DFT results

## interstitial B at the metastable form of the coincidence interface of RuAl(110) with O-terminated α-quartz SiO2(0001), 1.26 nm² of interface per solute atom, surface cell ratio 10:6, relative rotation 0°, residual SiO2 strain 1.1% / -1%
DFT-PBEsol results
remark: not checked against measurements; an idealized interface, with no sites tried inside the SiO2; the partner has distorted; the clean interface may be only metastable; it's nearly two separate defects in one place; may depend strongly on the coverage; the interface was relaxed in a higher electronic state
lowest segregation energy relative to an interstitial site in bulk RuAl (negative = favored): -2.36 eV